Computed values

* a-InGaZnO4 (cooling rate 3 K/ps), Ga atom (neighbours O at 1.82, 1.85 and 1.90 Å; nearest metal Ga at 3.11 Å; 1.86 Å from the defect) with the most spin in its sphere at an O vacancy (charge +1; the missing O was bonded to 1 Ga and 3 Zn; nearest metals Ga at 1.9 Å, Zn at 2.1 Å, Zn at 2.8 Å, Zn at 3.1 Å and Ga at 3.3 Å): HSE06 on r2SCAN geometries (remark: a learned potential made the glass; it may ionize in a larger cell; this form is never the stable one in HSE06) s-orbital spin population in the atom's PAW sphere 0.117 electrons, spin-up minus spin-down p occupancy of the atom's PAW sphere 0.117 electrons, nd↑ − nd↓ in the atom's PAW sphere 0.004 electrons
* a-InGaZnO (In:Ga:Zn = 2:1:2), O atom (neighbours Zn at 1.97 Å (which has 4 O), In at 2.13 Å (5 O), In at 2.20 Å (4 O), In at 2.25 Å (6 O); 3.09 Å from the defect) at an O vacancy holding one H (charge 0; as H on metal; the missing O was bonded to 2 In and 1 Zn; nearest metals Zn at 1.8 Å, In at 2.1 Å, In at 2.4 Å, Zn at 2.9 Å and Ga at 3.6 Å): HSE06 on r2SCAN geometries (remark: a learned potential made the glass; this form is never the stable one in HSE06) s-orbital spin population in the atom's PAW sphere 0.010 electrons, spin-up minus spin-down p occupancy of the atom's PAW sphere 0.106 electrons
* a-InGaZnO (In:Ga:Zn = 2:3:1), O atom (neighbours Zn at 1.87 Å (which has 3 O), In at 2.15 Å (5 O), In at 2.20 Å (6 O); 2.97 Å from the defect) at an O vacancy holding one H (charge 0; as H on metal; the missing O was bonded to 2 Ga and 1 Zn; nearest metals Zn at 2.1 Å, In at 2.1 Å, In at 2.5 Å, Ga at 3.2 Å and Ga at 3.6 Å): DFT (r2SCAN) (remark: a learned potential made the glass; this form is never the stable one in HSE06) s-orbital spin population in the atom's PAW sphere 0.010 electrons, spin-up minus spin-down p occupancy of the atom's PAW sphere 0.092 electrons
* amorphous In-Ga-Zn oxide (In:Ga:Zn = 2:1:3), In atom (neighbours O at 2.07, 2.16, 2.26, 2.29 and 2.60 Å; nearest metal Zn at 2.97 Å; 1.76 Å from the defect) with the most spin in its sphere at an O vacancy (charge +1; the missing O was bonded to 2 In and 2 Zn; nearest metals In at 1.8 Å, Zn at 1.8 Å, Zn at 2.4 Å, In at 2.4 Å and Zn at 3.7 Å): LAK on r2SCAN geometries (remark: a learned potential made the glass; it may ionize in a larger cell; this form is never the stable one in HSE06) s-orbital spin population in the atom's PAW sphere 0.117 electrons, spin-up minus spin-down p occupancy of the atom's PAW sphere 0.085 electrons, nd↑ − nd↓ in the atom's PAW sphere 0.003 electrons
* a-InGaZnO (In:Ga:Zn = 1:3:2), Ga atom (neighbours O at 1.83, 1.85, 1.85 and 1.88 Å; nearest metal Ga at 2.81 Å; 2.61 Å from the defect) at interstitial H (charge 0; as H on metal; nearest metals Zn at 1.8 Å, Ga at 2.4 Å, Ga at 2.6 Å, Ga at 3.1 Å and Ga at 3.3 Å): HSE06 on r2SCAN geometries (remark: a learned potential made the glass; this form is never the stable one in HSE06) s-orbital spin population in the atom's PAW sphere -0.001 electrons, spin-up minus spin-down p occupancy of the atom's PAW sphere -0.002 electrons, nd↑ − nd↓ in the atom's PAW sphere 0.000 electrons
* indium zinc oxide (amorphous, 1 In per 1 Zn), O atom (neighbours Zn at 1.97 Å (which has 4 O), In at 2.05 Å (5 O), In at 2.11 Å (6 O); 2.39 Å from the defect) at interstitial H (charge 0; as H on metal; nearest metals Zn at 1.8 Å, Zn at 1.8 Å, In at 2.9 Å, In at 3.0 Å and Zn at 3.2 Å): HSE06 on r2SCAN geometries (remark: a learned potential made the glass; the structure isn't a minimum in HSE06; this form is never the stable one in HSE06) s-orbital spin population in the atom's PAW sphere 0.004 electrons, spin-up minus spin-down p occupancy of the atom's PAW sphere 0.137 electrons
* indium gallium oxide (amorphous, 1 In per 5 Ga), O atom (neighbours Ga at 1.88 Å (which has 4 O), Ga at 1.90 Å (4 O), Ga at 2.01 Å (4 O); 2.87 Å from the defect) at an O vacancy (charge +1; the missing O was bonded to 3 Ga; nearest metals Ga at 1.7 Å, Ga at 1.9 Å, Ga at 2.2 Å, Ga at 3.4 Å and Ga at 3.5 Å): DFT (r2SCAN) (remark: a learned potential made the glass; this form is never the stable one in HSE06) s-orbital spin population in the atom's PAW sphere 0.010 electrons, spin-up minus spin-down p occupancy of the atom's PAW sphere 0.075 electrons
* indium gallium oxide (amorphous, 1 In per 2 Ga), Ga atom (neighbours O at 1.86, 1.88 and 1.89 Å; nearest metal Ga at 3.05 Å; 1.75 Å from the defect) with the most spin in its sphere at an O vacancy (charge +1; the missing O was bonded to 1 In and 2 Ga; nearest metals Ga at 1.8 Å, Ga at 1.9 Å, In at 2.0 Å, Ga at 3.0 Å and Ga at 3.3 Å): DFT (r2SCAN) (remark: a learned potential made the glass; this form is never the stable one in HSE06) s-orbital spin population in the atom's PAW sphere 0.097 electrons, spin-up minus spin-down p occupancy of the atom's PAW sphere 0.082 electrons, nd↑ − nd↓ in the atom's PAW sphere 0.009 electrons
* a-Ga2O3, Ga atom (neighbours O at 1.82, 1.84, 1.92 and 2.04 Å; nearest metal Ga at 2.83 Å; 1.94 Å from the defect) at an O vacancy (charge +1; the missing O was bonded to 2 Ga; nearest metals Ga at 1.8 Å, Ga at 1.9 Å, Ga at 2.6 Å, Ga at 3.6 Å and Ga at 3.6 Å): DFT (r2SCAN) (remark: a learned potential made the glass; the structure isn't a minimum in HSE06; this form is never the stable one in HSE06) s-orbital spin population in the atom's PAW sphere 0.013 electrons, spin-up minus spin-down p occupancy of the atom's PAW sphere 0.032 electrons, nd↑ − nd↓ in the atom's PAW sphere 0.010 electrons
* a-InGaZnO (In:Ga:Zn = 1:3:6), Ga atom (neighbours O at 1.85, 1.87 and 1.91 Å; H at 1.85 Å; nearest metal Ga at 2.72 Å; 1.8 Å from the defect) at an O vacancy holding one H (charge 0; as H on metal; the missing O was bonded to 1 Ga and 3 Zn; nearest metals Ga at 1.8 Å, Zn at 1.9 Å, Zn at 2.4 Å, Zn at 2.7 Å and Ga at 2.9 Å): LAK on r2SCAN geometries (remark: a learned potential made the glass; it may ionize in a larger cell; this form is never the stable one in HSE06) s-orbital spin population in the atom's PAW sphere 0.052 electrons, spin-up minus spin-down p occupancy of the atom's PAW sphere 0.042 electrons, nd↑ − nd↓ in the atom's PAW sphere 0.009 electrons
* gallium zinc oxide (amorphous, 1 Ga per 1 Zn), Zn atom (neighbours O at 1.94, 1.97, 2.01 and 2.07 Å; nearest metal Ga at 2.94 Å; 2.45 Å from the defect) at interstitial H (charge 0; as H on metal; nearest metals Zn at 1.7 Å, Zn at 2.4 Å, Ga at 2.6 Å, Zn at 2.9 Å and Ga at 3.0 Å): DFT (r2SCAN) (remark: a learned potential made the glass; this form is never the stable one in HSE06) s-orbital spin population in the atom's PAW sphere -0.002 electrons, spin-up minus spin-down p occupancy of the atom's PAW sphere -0.001 electrons, nd↑ − nd↓ in the atom's PAW sphere 0.009 electrons
* indium gallium oxide (amorphous, 3 In per 1 Ga), In atom (neighbours O at 2.06, 2.08, 2.08 and 2.17 Å; nearest metal Ga at 3.15 Å; 2.14 Å from the defect) with the most spin in its sphere at an O vacancy (charge +1; the missing O was bonded to 3 In; nearest metals In at 2.1 Å, In at 2.3 Å, In at 2.4 Å, In at 2.8 Å and Ga at 3.7 Å): DFT (r2SCAN) (remark: a learned potential made the glass; it may ionize in a larger cell; this form is never the stable one in HSE06) s-orbital spin population in the atom's PAW sphere 0.040 electrons, spin-up minus spin-down p occupancy of the atom's PAW sphere 0.031 electrons, nd↑ − nd↓ in the atom's PAW sphere 0.011 electrons
* indium zinc oxide (amorphous, 1 In per 5 Zn), Zn atom (neighbours O at 1.95, 1.98, 2.01 and 2.26 Å; nearest metal Zn at 2.83 Å; 2.08 Å from the defect) at an O vacancy (charge +1; the missing O was bonded to 2 In and 2 Zn; nearest metals In at 2.0 Å, Zn at 2.1 Å, In at 2.5 Å, Zn at 2.6 Å and Zn at 3.4 Å): HSE06 on r2SCAN geometries (remark: a learned potential made the glass; it may ionize in a larger cell; this form is never the stable one in HSE06) s-orbital spin population in the atom's PAW sphere 0.004 electrons, spin-up minus spin-down p occupancy of the atom's PAW sphere 0.003 electrons, nd↑ − nd↓ in the atom's PAW sphere 0.003 electrons
* a-InGaZnO (In:Ga:Zn = 4:2:3), O atom (neighbours Ga at 1.89 Å (which has 4 O), In at 2.08 Å (5 O), In at 2.21 Å (6 O); H at 1.86 Å; 1.86 Å from the defect) at interstitial H (charge 0; as H on metal; nearest metals In at 2.0 Å, In at 2.2 Å, Ga at 2.3 Å, In at 2.5 Å and In at 3.3 Å): DFT (r2SCAN) (remark: a learned potential made the glass; this form is never the stable one in HSE06) s-orbital spin population in the atom's PAW sphere 0.009 electrons, spin-up minus spin-down p occupancy of the atom's PAW sphere 0.173 electrons
* a-InGaZnO (In:Ga:Zn = 4:1:1), In atom (neighbours O at 2.07, 2.08, 2.12, 2.24 and 2.34 Å; nearest metal Zn at 3.00 Å; 2.47 Å from the defect) at an O vacancy holding one H (charge 0; as H on metal; the missing O was bonded to 2 In, 1 Ga and 1 Zn; nearest metals Zn at 1.9 Å, In at 1.9 Å, Zn at 2.7 Å, In at 2.7 Å and In at 3.5 Å): LAK on r2SCAN geometries (remark: a learned potential made the glass; it may ionize in a larger cell; this form is never the stable one in HSE06) s-orbital spin population in the atom's PAW sphere 0.002 electrons, spin-up minus spin-down p occupancy of the atom's PAW sphere 0.002 electrons, nd↑ − nd↓ in the atom's PAW sphere 0.001 electrons
* a-InGaZnO (In:Ga:Zn = 1:4:1), Ga atom (neighbours O at 1.82, 1.86, 1.88 and 1.88 Å; nearest metal Ga at 2.82 Å; 4.3 Å from the defect) at an O vacancy (charge +1; the missing O was bonded to 1 In and 3 Ga; nearest metals Ga at 1.8 Å, Ga at 2.1 Å, Ga at 2.5 Å, In at 2.5 Å and Ga at 3.2 Å): LAK on r2SCAN geometries (remark: a learned potential made the glass; this form is never the stable one in HSE06) s-orbital spin population in the atom's PAW sphere 0.001 electrons, spin-up minus spin-down p occupancy of the atom's PAW sphere 0.001 electrons, nd↑ − nd↓ in the atom's PAW sphere 0.001 electrons
* a-InGaZnO (In:Ga:Zn = 1:1:4), O atom (neighbours Ga at 1.81 Å (which has 3 O), Zn at 2.02 Å (5 O), In at 2.14 Å (5 O); 2.98 Å from the defect) at an O vacancy (charge +1; the missing O was bonded to 2 Ga and 1 Zn; nearest metals Ga at 1.6 Å, Zn at 1.8 Å, Ga at 2.0 Å, Ga at 3.3 Å and Ga at 3.4 Å): LAK on r2SCAN geometries (remark: a learned potential made the glass; it may ionize in a larger cell; this form is never the stable one in HSE06) s-orbital spin population in the atom's PAW sphere 0.004 electrons, spin-up minus spin-down p occupancy of the atom's PAW sphere 0.062 electrons
* a-InGaZnO (In:Ga:Zn = 3:1:1), In atom (neighbours O at 2.08, 2.13, 2.19, 2.22, 2.27 and 2.40 Å; nearest metal Ga at 3.08 Å; 4.6 Å from the defect) at an O vacancy holding two H (charge +1; as two H on metals; the missing O was bonded to 1 In and 3 Zn; nearest metals Zn at 2.0 Å, Zn at 2.1 Å, In at 2.2 Å, Zn at 2.8 Å and Zn at 3.3 Å): LAK on r2SCAN geometries (remark: a learned potential made the glass; the structure isn't a minimum in HSE06; this form is never the stable one in HSE06) s-orbital spin population in the atom's PAW sphere -0.002 electrons, spin-up minus spin-down p occupancy of the atom's PAW sphere -0.001 electrons, nd↑ − nd↓ in the atom's PAW sphere 0.002 electrons
* a-InGaZnO (In:Ga:Zn = 1:2:1), In atom (neighbours O at 2.09, 2.15, 2.55 and 2.64 Å; nearest metal In at 3.14 Å; 2.6 Å from the defect) with the most spin in its sphere at an O vacancy holding one H (charge 0; as H on metal; the missing O was bonded to 1 In and 2 Zn; nearest metals Zn at 1.8 Å, Zn at 1.8 Å, In at 2.6 Å, Ga at 3.3 Å and Ga at 3.7 Å): DFT (r2SCAN) (remark: a learned potential made the glass; this form is never the stable one in HSE06) s-orbital spin population in the atom's PAW sphere 0.247 electrons, spin-up minus spin-down p occupancy of the atom's PAW sphere 0.072 electrons, nd↑ − nd↓ in the atom's PAW sphere -0.002 electrons
* a-InGaZnO (In:Ga:Zn = 3:1:2), In atom (neighbours O at 2.04, 2.09, 2.11, 2.15 and 2.32 Å; nearest metal Zn at 3.16 Å; 5.11 Å from the defect) at an O vacancy (charge +1; the missing O was bonded to 3 In and 1 Zn; nearest metals Zn at 1.7 Å, In at 2.1 Å, In at 2.4 Å, In at 2.7 Å and In at 3.4 Å): DFT (r2SCAN) (remark: a learned potential made the glass; it may ionize in a larger cell; this form is never the stable one in HSE06) s-orbital spin population in the atom's PAW sphere 0.004 electrons, spin-up minus spin-down p occupancy of the atom's PAW sphere 0.001 electrons, nd↑ − nd↓ in the atom's PAW sphere 0.000 electrons
* amorphous In-Ga-Zn oxide (In:Ga:Zn = 1:1:2), H atom (neighbours Zn at 1.76 Å (which has 4 O); nearest O at 2.31 and 2.54 Å) with the most spin in its sphere at interstitial H (charge 0; as H on metal; nearest metals Zn at 1.8 Å, Zn at 2.4 Å, Zn at 2.4 Å, Zn at 2.7 Å and Zn at 3.1 Å): HSE06 on r2SCAN geometries (remark: a learned potential made the glass; this form is never the stable one in HSE06) s-orbital spin population in the atom's PAW sphere 0.273 electrons
* a-InGaZnO (In:Ga:Zn = 3:2:1), O atom (neighbours Ga at 1.84 Å (which has 4 O), In at 2.15 Å (6 O), In at 2.22 Å (4 O); 5.13 Å from the defect) at an O vacancy (charge +1; the missing O was bonded to 1 In, 1 Ga and 1 Zn; nearest metals Zn at 2.1 Å, In at 2.4 Å, Ga at 2.4 Å, Ga at 2.6 Å and Zn at 3.2 Å): DFT (r2SCAN) (remark: a learned potential made the glass; this form is never the stable one in HSE06) s-orbital spin population in the atom's PAW sphere 0.005 electrons, spin-up minus spin-down p occupancy of the atom's PAW sphere 0.075 electrons
* gallium zinc oxide (amorphous, 2 Ga per 1 Zn), Zn atom (neighbours O at 1.93, 1.95 and 2.04 Å; H at 1.92 Å; nearest metal Zn at 2.95 Å; 1.92 Å from the defect) at an O vacancy holding one H (charge 0; as H on metal; the missing O was bonded to 2 Ga and 1 Zn; nearest metals Zn at 1.9 Å, Ga at 2.0 Å, Ga at 2.5 Å, Ga at 2.7 Å and Ga at 3.2 Å): HSE06 on r2SCAN geometries (remark: a learned potential made the glass; this form is never the stable one in HSE06) s-orbital spin population in the atom's PAW sphere 0.005 electrons, spin-up minus spin-down p occupancy of the atom's PAW sphere 0.006 electrons, nd↑ − nd↓ in the atom's PAW sphere 0.005 electrons
* gallium zinc oxide (amorphous, 1 Ga per 5 Zn), Ga atom (neighbours O at 1.84, 1.85 and 1.88 Å; nearest metal Zn at 2.83 Å; 1.7 Å from the defect) with the most spin in its sphere at an O vacancy holding one H (charge 0; as H on metal; the missing O was bonded to 1 Ga and 3 Zn; nearest metals Ga at 1.7 Å, Zn at 2.0 Å, Zn at 2.0 Å, Zn at 2.2 Å and Zn at 3.1 Å): LAK on r2SCAN geometries (remark: a learned potential made the glass; this form is never the stable one in HSE06) s-orbital spin population in the atom's PAW sphere 0.083 electrons, spin-up minus spin-down p occupancy of the atom's PAW sphere 0.099 electrons, nd↑ − nd↓ in the atom's PAW sphere 0.011 electrons